According to DFT (LDA), beryllium and tin co-doped zinc blende GaN, 16.7 at.% Be and 16.7 at.% Sn on the cation sublattice (unstressed, disorder represented by a single Ga32Be8Sn8N48 quasirandom cell) (remark: the same calculation in HSE06 missed its lab check) has a calculated band-gap energy (counting any defect levels) of 1.42 eV. At the transition-state theory on r2SCAN+rVV10 level, the reaction [C5H7O2]* + WF6 → F* + [C5H7O2]WF5* at a full inhibitor layer of acetylacetone (enol) (bound by Hacac → C5H7O2* + ½ H2; 3.4 per nm²), less one molecule per cell, on clean TiN(100) (at a gas pressure of 10 Pa, in a 1.78 nm² simulation cell) (remark: not checked against measurements; from a constrained structure, not a true saddle; its electronic state is in doubt; other bonds change too; the adsorbed precursor is ionized, so this holds only at about one per cell; with estimated vibrations) shows a log10(r_net / s⁻¹) per site at 250 °C, competing reactions neglected of 4.1, a log10(r_net / s⁻¹) per site at 400 °C, competing reactions neglected of 4.1 and a log10(r_net / s⁻¹) per site at 550 °C, competing reactions neglected of 3.9. At the transition-state theory on optB88-vdW//r2SCAN+rVV10 level, HfCl4 adsorbed on a full inhibitor layer of (dimethylamino)trimethylsilane (bound by SiMe3(NMe2) + H* → SiC3H9* + C2H7N; 2.7 per nm²) on a-WO3 with 4.1 OH/nm² (W native oxide model) (1.46 nm² supercell) (remark: not checked against measurements; one patch of a glass that a learned potential made; with estimated vibrations) shows a base-10 logarithm of the rate constant for desorption of the intact molecule in s⁻¹ at 150 °C of 11.3, a base-10 logarithm of the rate constant for desorption of the intact molecule in s⁻¹ at 250 °C of 12.3 and a base-10 logarithm of the rate constant for desorption of the intact molecule in s⁻¹ at 350 °C of 12.9. According to transition-state theory on optB88-vdW//r2SCAN+rVV10, the reaction O-[C3H9Si]* + WCl5 → O-WCl4* + [C3H9Si]Cl at a full inhibitor layer of (dimethylamino)trimethylsilane (bound by SiMe3(NMe2) + H* → SiC3H9* + C2H7N; 2.7 per nm²) on amorphous Al2O3 with 7.2 OH per nm² (1.11 nm² cell, gas at 10 Pa) (remark: not checked against measurements; one patch of a glass that a learned potential made; the slab has a lower form; with estimated vibrations) has a log10 of the rate constant from the adsorbed state in s⁻¹ at 400 °C of 1.1. At the DFT-r2SCAN level, S at the Ir(111)/TiN(111) coincidence interface with Ti-terminated TiN (one solute per 1.02 nm² of interface, lattice-matched at 16:13 surface cells with a 13.9° twist, mismatch strain of 0.8% and 0.8% taken up by TiN) (remark: this method missed its lab check; an idealized interface, with no sites tried inside the TiN; the conductor would break within itself first) shows a Rice-Wang change in work of separation per solute atom, solute on the Ir fracture surface (negative if embrittling) of -4.01 eV and a change in ideal work of separation per area, solute remaining on the Ir surface of -0.63 J/m^2. According to transition-state theory on HSE06-D3(BJ)//r2SCAN+rVV10, the reaction O-H* + MoCp2H2 → O-MoH(C5H5)2* + H2 (MoCp2H2 = bis(cyclopentadienyl)dihydridomolybdenum) on methylated a-SiO2 (SiOCH model) with 2.8 Si-CH3 and 1.4 OH per nm² (at a gas pressure of 10 Pa, in a 1.45 nm² simulation cell) (remark: r2SCAN+rVV10 missed its lab check on sticking probabilities; one patch of a glass that a learned potential made; the slab may have a lower form; with estimated vibrations) has a log10(r_net / s⁻¹) per site at 150 °C, competing reactions neglected of -14.3, a log10(r_net / s⁻¹) per site at 250 °C, competing reactions neglected of -11.8, a log10(r_net / s⁻¹) per site at 350 °C, competing reactions neglected of -10.0 and a log10(r_net / s⁻¹) per site at 450 °C, competing reactions neglected of -8.7. At the DFT-r2SCAN level, interstitially incorporated Mo in amorphous Ta2N (starting positions at the largest voids, after relaxation, mean over sites) (remark: a learned potential made the glass) shows a Bader effective charge of Mo at its stable site, positive for electron loss of 0.10 e, a Bader atomic volume of Mo in the relaxed resting position of 16.1 Å^3, a magnetic moment of Mo at its equilibrium site of 0.0 μB and a relaxed NN distance around Mo of 2.13 Å. At the r2SCAN-D4/SMD//B3LYP-D4 level, the oxidation of the Ge–H bond in the germanium cluster model Ge(GeH3)3-H by HO2⁻ in water (single-step oxidation in 1 M etchant, 3 extra water molecules treated explicitly) (remark: this method missed its lab check; ωB97M-V's barriers for Ge and SiGe are far above those from measured etch rates) shows a free energy of activation ΔG_act (25 °C, max. rise from reactants or any prior minimum) of 68.6 kJ/mol and a log10 of the Eyring rate constant per bond (s⁻¹) at 25 °C and 1 M etchant of 0.8. According to DFT (LDA), Sc-doped wurtzite AlN with Sc on 41.7% of cation sites, filling adjacent (0001) planes one after another (Al28Sc20N48 supercell, zero stress, monodomain) has a 33 component of the piezoelectric stress tensor e of 1.97 C/m2, a 31 component of the piezoelectric stress tensor e of -0.59 C/m2, a 15 component of the piezoelectric stress tensor e of -0.35 C/m2 and an e31,f of -1.82 C/m2. At the optB88-vdW//rev-vdW-DF2 level, the reaction cyclo[CH2CH2CH2CH2CH]* → cyclo[CH2CH2CH2CHCH]* + H* on Rh(211) (remark: not checked against measurements) shows a reaction energy for separately adsorbed reactants and products of -0.55 eV. According to transition-state theory on RPBE with r2SCAN+rVV10's prefactor, a single molybdenum adatom on two pseudomorphic layers of Ag on Mo(110) (remark: not checked against measurements; a lower site may have been missed; the added element's arrangement is assumed) has a hopping rate per path in the easiest direction at 25 °C of 5.7e+10 s⁻¹. At the DFT-HSE06 level, Sc/Nb co-substituted Pca2₁ ZrO2 (Sc on 3.12% of cation sites, Nb on 3.12% of cation sites) (0 GPa, Zr30ScNbO64 quasirandom supercell, single configuration, single domain, 1-axis on the long axis, 3-axis on the polarization vector as defined from cubic fluorite) (remark: not checked against measurements) shows a stiffness matrix element C44 of 89 GPa, a stiffness matrix element C55 of 81 GPa and a stiffness matrix element C66 of 120 GPa.